First-principles data

According to TASK, an O vacancy with 2 N in place of 2 O beside it near the interface of orthorhombic HfO2(100) on amorphous SiO2 (0.7 Å into the orthorhombic HfO2 from interface 1) (remark: one site in one model; a metastable level in HSE06; involves a charge at which two N have bonded as N2 or its anion; includes a wider rearrangement of the stack; its depth differs with its charge; the same calculation in HSE06 missed its lab check) has an ε(+6/+5) − E_VBM (orthorhombic HfO2) of 1.84 eV.